Calculated properties

Compound; Symmetry; System; Method; Remark; Result
monoclinic HfO2; -; substitutional Zr on the Hf site next to a vacant O site, on the O site with 3 Hf neighbours at a mean 2.08 Å, net spin 0 μB at charge +2 and 1 μB at charge +1; DFT-r2SCAN; such values missed their lab check; emission FWHM at 0 K for electron capture in charge state +2 0.49 eV
beta-Si3N4; P63/m; As on N's site, on the N site with 3 Si neighbours at a mean 1.74 Å, net spin 1 μB at charge -1 and 0 μB at charge -2, in a metastable form at charge -1; DFT-HSE06; "one charge is never the lowest (negative U); such values missed their lab check"; "emission FWHM at 0 K for electron capture in charge state -1 0.57 eV; emission bandwidth at 0 K for hole capture by a center of charge -2 0.49 eV"